Task: estimate the DFT (r2SCAN) result for the vacancy-vacancy pair (VO–VO) in baddeleyite-type hafnium oxide (O sites with 4 Hf ligands, mean bond length 2.20 Å, and 4 Hf ligands, mean bond length 2.20 Å, net spin moment 1 μB when the charge is -1 and 0 μB when it is -2) (remark: the spin is unsure; such barriers missed their lab check, and real ones can be far lower).
Answer: classical thermal barrier for electron capture from the 1D configuration-coordinate model, starting charge state -1 0.08 eV and electron capture barrier from Marcus theory (initial charge state -1) 0.08 eV

Q: What does r²SCAN+rVV10 give for a structurally rearranged, initially clean (001) face of monoclinic ZrO2 that has adsorbed 5.6 HCl molecules per square nanometer (cell area 1.07 nm²) (remark: a rebuilt layer, which a real surface needn't reach)?
A: The Q_Bader (mean, before modification) of surface Zr that ends up bonded to 1 added Cl is 2.61 e, the post-modification mean Bader charge of surface Zr bound to 1 added Cl is 2.64 e, the initial mean bond distance to back-bonded O neighbours, intact bonds, for surface Zr that takes up 1 added Cl is 2.107 Å and the ⟨d(Zr–O)⟩ of the intact back bonds after modification for surface Zr bonded to 1 of the added Cl atoms is 2.127 Å.

Task: estimate the DFT (r2SCAN) result for tetragonal titanium aluminide (P4/mmm) (L1_0 structure, equibiaxial tension in the (110) plane, stress-free along the normal) (remark: past the first instability in r2SCAN).
Answer: separation r(Ti–Ti) of the neighboring atoms pulled apart most when biaxially strained by 6% 2.980 Å, separation r(Ti–Ti) of the neighboring atoms pulled apart most when biaxially strained by 8% 3.036 Å, separation r(Ti–Ti) of the neighboring atoms pulled apart most when biaxially strained by 10% 3.092 Å, separation r(Ti–Ti) of the neighboring atoms pulled apart most when biaxially strained by 12% 3.148 Å, separation r(Ti–Ti) of the neighboring atoms pulled apart most when biaxially strained by 14% 3.204 Å and separation r(Ti–Ti) of the neighboring atoms pulled apart most when biaxially strained by 16% 3.261 Å

Q: What does PBEsol ΔSCF on HSE06 geometries give for an O atom (bonded to 4 Hf at 2.03 to 2.77 Å; 2.6 Å from the defect's centre; 1.1 Å into the amorphous HfO2 from the SiO2/HfO2 interface nearest the channel's upper face) at an O vacancy (charge 0; 1.5 Å into the amorphous HfO2 from the SiO2/HfO2 interface nearest the channel's upper face) in a stack of HfO2/SiO2/Si(110) (remark: atoms' shifts narrowly missed their lab check; one small model of the interface; includes this model's interface dipole)?
A: The O 1s XPS chemical shift from the mean line inside the amorphous SiO2 on the top face of the channel in the defect-free stack is -1.14 eV, the O 1s shift, initial-state part, relative to the mean line inside the defect-free amorphous SiO2 on the upper face of the channel is 0.05 eV and the final-state (screening) part of the O 1s shift relative to the mean line inside the amorphous SiO2 on the channel's upper face without the defect is -1.19 eV.

Task: estimate the r²SCAN on HSE06 geometries result for the aluminum-vacancy pair (AlLa–VO) in A-lanthanum oxide (charge -1, spin 1/2, on the O site with 4 La at a mean 2.39 Å, about Cs symmetry, nucleus: La with 7 O at 2.37 to 2.81 Å, 3.91 Å from the atom with the most spin).
Answer: Voronoi atomic spin population ρ 0.039 electrons

Task: estimate the optB88-vdW//rev-vdW-DF2 result for H transfer to the surface (SiHCl3* → SiCl3* + H*) on the Si-terminated (112) slab of tetragonal WSi2 with a preadsorbed Br layer of 6.4 atoms nm⁻² (A = 1.24 nm²) (remark: the same calculation in rev-vdW-DF2 missed its lab check on clean surfaces' barriers; the layer has a lower arrangement that the search missed; the barrier may be too high, as the path starts above the reactants' lowest state; the surface itself rearranges; the layer rearranges into a higher form than its reference, and a lower one may exist).
Answer: apparent activation energy relative to the gas-phase reactant 1.12 eV and coverage-induced shift of the transition-state energy from its clean-surface value, both relative to the gas phase 1.11 eV

Task: estimate the harmonic transition-state theory on RPBE//rev-vdW-DF2 result for the reaction Al(CH3CH(CH2)CH3)2Cl* → Al(CH3CH(CH2)CH3)Cl* + CH3CH(CH2)CH3* on Al/Cu-terminated η2-CuAl(001) (axes b < c < a) (remark: no saddle was found on the path).
Answer: log10 of the forward rate constant in s⁻¹ at 200 °C 13.0, log10 of the forward rate constant in s⁻¹ at 300 °C 13.1, log10 of the forward rate constant in s⁻¹ at 400 °C 13.1, log10 of the reverse rate coefficient in s⁻¹ per surface site at 300 °C, for unit coverages of the reacting species 8.5 and reactive sticking coefficient at 300 °C (log10) -3.0

Task: estimate the HSE06//r²SCAN+rVV10 result for a single W adatom on monolayer 1T-PtS2 (remark: the same calculation in r2SCAN+rVV10 missed its lab check on barriers; the adatom is metastable, as it's lower once it enters or rearranges the surface; it may sink or react before it hops; assumes that the spin changes freely along the path).
Answer: activation energy for adatom hopping along the easiest direction 0.803 eV

Q: What does DFT (r2SCAN) give for substitutional hydrogen on an oxygen site, H_O, in amorphous indium gallium tin oxide (In:Ga:Sn = 1:1:1) (q = -1, H–Sn = 1.71 Å, H–In = 2.40 Å, nearest O at 2.30 Å from H) (remark: a learned potential made the glass; this method's wavenumbers just missed their lab check)?
A: The highest hydrogen mode frequency, harmonic is 1891 cm^-1 and the q_Bader(H) is -0.37 e.

Task: estimate the r²SCAN+rVV10 result for polar orthorhombic (Pca21) ZrO2 with V on 6.25% of the cation sites and N on 3.12% of the anion sites (stress-free, one quasi-random Zr30V2O62N2 cell).
Answer: V/N_cation 33.82 Å^3 and average anion off-centering along the polar direction, relative to the fluorite sites 0.263 Å

Q: What does rev-vdW-DF2 give for the TiSi2(131) surface step CH3Br(ad) → CH3(ad) + Br(ad) (Strukturbericht C54, Si/Ti-terminated, cell edges a < b < c) (remark: not checked against measurements)?
A: The ΔE_rxn (species adsorbed separately) is -1.73 eV.

Q: What does r²SCAN+rVV10 give for a surface Ga atom (bonded to 3 N, and to 2 F of the adsorbate; level with the adsorbate-free surface's top heavy atom) beside intact adsorbed MoF6 on bare (10-10) face of GaN (coverage = 1.01/nm2)?
A: The smallest bonded Ga–N distance is 1.91 Å, the longest Ga–N bond is 2.04 Å, the minimum Ga–F bond distance to the adsorbed species is 2.03 Å and the d_max(Ga–F) to the adsorbate is 2.04 Å.